Computed values

r2SCAN+rVV10 run on ErVO4 in I41/a, (001) surface (remark: 4f levels left out) finished: semilocal electron affinity = 4.63 eV, semilocal ionisation energy = 7.68 eV
r2SCAN+rVV10 run on Sc₄SiN₃(202̄1) surface in P6₃/mmc, no. 194 finished: surface energy = 2.09 J/m²
HSE06 run on pyroxene-type BiGaO₃ finished: net magnetic moment = 0.00 μB per atom
HSE06 run on ordered ThMg₀.₅Zn₀.₅AsN in P4̄m2, no. 115 finished: calculated band gap = 1.55 eV
HSE06 run on trisodium borate in P6₃/m, no. 176 finished: calculated band gap = 4.38 eV
r2SCAN+rVV10 run on Cu₂CdSnTe₂Se₂ in Fmm2, no. 42 finished: shear modulus = 21 GPa, Young's modulus = 55 GPa
r2SCAN run on ordered TiGe₀.₅Si₁.₅ in Amm2, no. 38 finished: net magnetic moment = 0.00 μB per atom
r2SCAN run on Ag₁₅InSn₇TcSe₈S₁₆ in P1, no. 1 finished: net magnetic moment = 0.00 μB per atom